Computed values

PBEsol ΔSCF on HSE06 geometries run on amorphous HfO2 on an amorphous Al2O3 substrate, O atom (bonded to 3 Hf at 2.03 to 2.24 Å; 1.8 Å from the defect's centre; 2.5 Å into the amorphous HfO2 from the interface) at an O vacancy (charge +1; spin moment 1 μB; 4.1 Å into the amorphous HfO2 from the interface) in a stack (remark: atoms' shifts narrowly missed their lab check; one small model of the interface; includes a wider rearrangement of the stack) finished: initial-state O 1s binding energy shift relative to the same atom in the defect-free structure = 0.39 eV, ΔEB^final(O 1s), screening term only, vs. the same atom without the defect = -0.06 eV
PBEsol ΔSCF on HSE06 geometries run on amorphous HfO2 on an amorphous SiO2 substrate, O atom (bonded to 1 Si at 1.63 Å and 2 Hf at 2.13 to 2.20 Å; 4.6 Å from the defect's centre; 1.0 Å into the amorphous HfO2 from the interface) at an O vacancy (charge -1; spin moment 1 μB; 3.1 Å into the amorphous SiO2 from the interface) in a stack (remark: atoms' shifts narrowly missed their lab check; one small model of the interface) finished: initial-state O 1s CLS vs. the mean line of the defect-free a-HfO2 interior = 0.00 eV, O 1s CLS, screening part (ref. mean line inside defect-free a-HfO2) = 0.55 eV
r²SCAN ΔSCF on r²SCAN+rVV10 geometries run on hydroxylated monoclinic HfO2(-111) surface (2.3 terminal OH/nm², 2.3 bridging OH/nm²), surface O atom (bonded to 2 H and Hf; 0.5 Å above the adsorbate-free surface's top heavy atom) beside intact adsorbed CoCp(CO)2, adsorption density 0.76 nm⁻² (remark: its lab check passed, but had no case like this; a bond of the surface opens) finished: initial-state term of ΔEB(O 1s) relative to the substrate line = 2.44 eV
PBEsol ΔSCF on HSE06 geometries run on Al2O3/SiO2 on Si(001), O atom (bonded to 2 Si at 1.63 to 1.65 Å with an angle of 150°; 1.7 Å from the defect's centre; 0.1 Å into the amorphous SiO2 from the Si/SiO2 interface at the channel's lower face) at a Si dangling bond (backed by two Si and one O) (charge 0; spin moment 1 μB; 0.5 Å into the Si from the Si/SiO2 interface at the channel's lower face) in a stack (remark: atoms' shifts narrowly missed their lab check; one small model of the interface) finished: initial-state O 1s binding energy shift relative to the same atom in the defect-free structure = 0.13 eV, ΔEB^final(O 1s), screening term only, vs. the same atom without the defect = -0.19 eV
r²SCAN ΔSCF on r²SCAN+rVV10 geometries run on SiO2(101) (α-cristobalite, OSiMe3: 2.4 nm⁻², OH: 2.4 nm⁻²), O atom (in O3; bonded to O, and to Si of the surface) of reacted O3 (turned into CH3O3 (with CH3 from the slab, on Si)), adsorption density 0.61 nm⁻² (remark: not checked against measurements; one of several forms of this termination; other products may be lower) finished: O 1s initial-state shift vs O bound to O in gaseous O3 = -2.21 eV
r²SCAN ΔSCF on r²SCAN+rVV10 geometries run on Si(100)-(2×1) with two Cl atoms per dimer, one at each end, O atom (in O4Ru; bonded to Ru, and to 2 Si of the surface; O-Ru 2.26 Å, O-surface Si 1.65 to 1.72 Å; one of 2 alike) of reacted RuO4 (split into Ru (on Si) and 4 × O (on Si)), adsorption density 0.85 nm⁻² (remark: not checked against measurements; other products may be lower) finished: initial-state component of the O 1s binding energy shift with respect to O bound to Ru in gaseous RuO4 = -0.50 eV
r²SCAN ΔSCF on r²SCAN+rVV10 geometries run on non-crystalline Al2O3 carrying 7.2 OH per nm² of surface, O atom (in a molecule with no bond to the surface; bonded to Ru; one of 4 alike) of intact adsorbed RuO4, adsorption density 0.90 nm⁻² (remark: not checked against measurements; one small patch, and a learned potential made the glass; the surface is metastable, as it has a lower form) finished: initial-state component of the O 1s binding energy shift with respect to O bound to Ru in gaseous RuO4 = -0.64 eV
r²SCAN ΔSCF on r²SCAN+rVV10 geometries run on bare TiN(100), O atom (bonded to C, and to Ti of the surface) of intact adsorbed tBuCOOH, coverage 0.86 per nm² (remark: not checked against measurements; at best metastable, as a reacted form is lower) finished: initial-state part of the O 1s shift (relative to O bonded to C in gaseous tBuCOOH, after adding the adsorbate-free surface's work function) = -0.96 eV
r²SCAN ΔSCF on r²SCAN+rVV10 geometries run on hydroxylated hexagonal La2O3(0001) (10.0 OH/nm²), surface O atom (bonded to 2 La, and to Hf of the adsorbate; 0.2 Å below the adsorbate-free surface's top heavy atom; one of 2 alike) beside the adsorbed product of the step O-H* + O-Hf(NMe2)3* → (O)2Hf(NMe2)2* + HNMe2 (earlier: Hf(NMe2)4 binds at O-H and loses NMe2 as HNMe2), adsorption density 0.83 nm⁻² (remark: its lab check passed, but had no case like this; one of several forms of this termination; the surface is metastable, as it has a lower form; the substrate's O line converged slowly; the product may have lower forms) finished: initial-state term of ΔEB(O 1s) relative to the substrate line = 0.13 eV
PBEsol ΔSCF on HSE06 geometries run on SiO2/4H-SiC (polar faces), O atom (bonded to 1 C at 1.45 Å and 1 Si at 1.68 Å with an angle of 120°; 4.1 Å from the defect's centre; 0.5 Å into the amorphous SiO2 from the interface at the C face (000-1) of 4H-SiC) at an O vacancy (charge -1; spin moment 1 μB; 1.7 Å into the amorphous SiO2 from the interface at the C face (000-1) of 4H-SiC) in a stack (remark: atoms' shifts narrowly missed their lab check; one small model of the interface) finished: initial-state O 1s CLS vs. the mean line of the defect-free a-SiO2 interior = 0.36 eV, O 1s CLS, screening part (ref. mean line inside defect-free a-SiO2) = -1.14 eV
PBEsol ΔSCF on HSE06 geometries run on amorphous Al2O3 on amorphous InGa3Zn2O8, O atom (bonded to 1 H at 0.99 Å, 1 Ga at 1.96 Å and 1 Zn at 2.21 Å; bonded to the added H; 4.0 Å into the amorphous InGa3Zn2O8 from the interface) at W on Ga's site with added H (charge +3; spin moment 1 μB; 2.7 Å into the amorphous InGa3Zn2O8 from the interface) in a stack (remark: atoms' shifts narrowly missed their lab check; one small model of the interface; includes a wider rearrangement of the stack; a lower structure may be missing) finished: initial-state O 1s CLS vs. the mean line of the defect-free a-InGa3Zn2O8 interior = 1.16 eV, O 1s CLS, screening part (ref. mean line inside defect-free a-InGa3Zn2O8) = 0.37 eV